First-principles data

Formula, Symmetry, Case, Functional, Remark, m_e* [m_0], lab value
zinc telluride (ZnTe), P6₄22, at p = 6 GPa, TASK, -, 0.24, "ZnTe (phase not stated) at ambient pressure: electron mass = 0.122 m_e (3.5 K, cyclotron resonance)"
ordered Sc₀.₂₅Ga₀.₅Al₀.₂₅N, Pmm2, -, PBEsol, -, 0.29, -
α-carbon tetrafluoride, C2/c, -, r2SCAN, -, 0.68, -
BaSbTe₂F, P2₁/c, -, rVV10, -, 0.19, -
CaGe4O9, C2, -, TPSS, -, 0.35, -
PbMnZnF₆, P312, -, WC, -, 0.59, -
silica (SiO₂), P2₁2₁2₁, -, PBEsol, -, 0.54, "SiO2 (amorphous): electron mass = 0.5 m_e (film, tunnelling effective mass, thermally grown thin oxide, Fowler-Nordheim tunnelling)"
tin(IV) bromide (SnBr₄), C2/c, at p = 8 GPa, PBEsol+D3, -, 0.32, -
nickel selenite (NiSeO₃), Pnma, -, HSE06, not the ground state; doubtful, 1.31, -
carbon disulfide (CS₂), P4₂/mnm, at p = 1.5 GPa, optB88-vdW, -, 0.95, -
Al₃Sc₂In₂N₇, I4/mmm, -, PBEsol, -, 0.28, -
KMg4PAs2, P4/mmm, at 1 GPa, PBEsol, doubtful, 0.39, -
SrPbSn2O6, I-42m, -, LAK, -, 0.38, -
YScCO, P63mc, -, PBEsol, -, 0.79, -
Sn₄PbCdSe₆, C2/m, -, r2SCAN, -, 0.20, -
NaHCl2, Pnnm, "+4.5% uniaxial strain along [010], other dimensions held", r2SCAN, -, 0.43, -